Simulation summary

(110)-oriented SrAg3Ga2 surface [C2/m, monoclinic], 8.2 Å thick film by HSEsol → calculated band-gap energy 0.00 eV
TiCo2Si, film with its surfaces parallel to the (110) planes, about 8 Å thick, with rhodium in place of the outermost cobalt by HSEsol → near-E_F spin polarization 5.16 %
(10-10)-oriented MoNiAs surface [P-62m, hexagonal], 20.6 Å thick film by r2SCAN+rVV10 → density of states N(E) averaged over approximately E_F ± 0.2 eV 0.708 states/eV per atom
NbAu2 [P6/mmm, hexagonal], Li incorporated on the Nb sublattice, 1-in-9 replacement by DFT-HSE06 → density of states N(E) averaged over approximately E_F ± 0.4 eV 0.310 states/eV per atom